Computed values

Calculations on Ga2CrTeO8 (Cmmm, #65) (+1.2% biaxial strain parallel to (001)) with r2SCAN yield a longest distance from Ga to its first shell of neighbours of 2.047 Å and a strain normal to the (001) plane of -0.679 %. With r2SCAN, we obtain for Ga4AlSb5 (Cm) (+1.5% uniaxial strain along [0001]) a longest distance from Ga to its first shell of neighbours of 2.683 Å and a mean transverse strain of -0.265 %.